Simulation summary

[r2SCAN+D3(BJ)] (11-20) MgZn2O3 surface (space group P-3m1, trigonal), film thickness 4.5 Å: electron affinity χ = 4.4 eV
[DFT-PBEsol] (100) Ca2SnO4 surface (space group Pbam, orthorhombic), film thickness 14.3 Å: electron affinity χ = 3.8 eV
[DFT-PBEsol] Ga4BP4Sb (space group R3m), (11-20) surface, 7.6 Å film: electron affinity χ = 4.4 eV
[HSE12] (001) Na4SnSe4 surface (space group P-421c, tetragonal), film thickness 14.5 Å: electron affinity χ = 3.6 eV
[DFT-PBEsol] (110) RhSbO4 surface (space group I41md, tetragonal), film thickness 11.6 Å: electron affinity χ = 5.8 eV
[DFT-HSE06] PbTe2 (space group I4/mcm), (100) surface, 13.8 Å film: electron affinity χ = 4.6 eV
[HISS] (110) CaPtP surface (space group Pmc21, orthorhombic), film thickness 7.7 Å: electron affinity χ = 3.2 eV
[DFT (LDA)] ordered Hf0.75Zr0.25S0.5Se1.5 (space group Pm, monoclinic), freestanding sheet, 2-layer: electron affinity χ = 5.4 eV
[r2SCAN+D3(BJ)-ATM] MgZnS2 (space group Pnma), (010) surface, 7.3 Å film (remark: doubtful: the cells may differ in a second way, such as a distortion that only some of them made, so their differences needn't come from the stated change): electron affinity χ = 3.0 eV
[DFT-HSE06] SC16 GaAs (space group Pa-3), (001) surface, 6.9 Å film: electron affinity χ = 3.7 eV; vs lab value: GaAs (F-43m): electron affinity = 4.1 eV
[DFT-HSE06] (11-20) BaIrPtO6 surface (space group P312, trigonal), film thickness 10.6 Å: electron affinity χ = 4.9 eV
[GAM] Al5P2AsSb2 (space group R3m), (11-20) surface, 8.2 Å film: electron affinity χ = 3.8 eV
[r2SCAN+D4] CdGa4Bi4S (space group R3m), (010) surface, 6.6 Å film: electron affinity χ = 4.1 eV
[DFT (LDA)] (110) Cs2SiH6 surface (space group Fm-3m, cubic), film thickness 5.9 Å: electron affinity χ = 2.2 eV
[HISS+SOC] (010) CdTe surface (space group Pbca, orthorhombic), film thickness 18.4 Å: electron affinity χ = 3.7 eV; vs lab value: CdTe (F-43m): electron affinity = 4.5 eV (300 K)
[DFT-r2SCAN] PbRuTeO6 (space group P312), (11-20) surface, 7.9 Å film: electron affinity χ = 5.9 eV
[EV93] (11-20) LiBeAs surface (space group P63mc, hexagonal), film thickness 3.8 Å: electron affinity χ = 2.4 eV
[DFT-HSE06] ordered ScAsS0.5Te2.5, freestanding sheet (remark: doubtful): electron affinity χ = 4.4 eV
[HSE12] AlB3N4 (space group R3m), (11-20) surface, 5.4 Å film: electron affinity χ = 1.7 eV
[DFT-r2SCAN] InAl2As3 (space group Pmn21), (100) surface, 6.2 Å film: electron affinity χ = 4.7 eV
[OFR2] (100) ZrNbNO3 surface (space group P21, monoclinic), film thickness 10.0 Å: electron affinity χ = 4.1 eV
[SOGGA] Cs2SrMnBr6 (space group P-3m1), (10-10) surface, 6.7 Å film: electron affinity χ = 2.7 eV
[DFT-PBEsol] LiCaGaN2 (space group P21/c), (010) surface, 10.3 Å film: electron affinity χ = 2.2 eV
[DFT-HSE06] (010) LiPoO2Br surface (space group P21/m, monoclinic), film thickness 8.2 Å: electron affinity χ = 3.3 eV